DFT results

At the DFT (PBE) level, MgSeO (R3) shows a calculated smallest valence-to-conduction band gap at the same k-point of 1.524 eV. At the DFT-LDA level, Heusler AuCuZn2 (+2% [111] uniaxial strain) shows a DOS within ~0.2 eV of EF of 0.248 states/eV per atom and an average Fermi velocity of 13.46 10⁵ m/s. According to DFT (PBEsol), In2GaAlSe6 (No. 187) has a heat of formation of -0.46 eV atom⁻¹. According to Stillinger-Weber (force field), Cd2SeTe (No. 115) has a compression modulus of 47 GPa.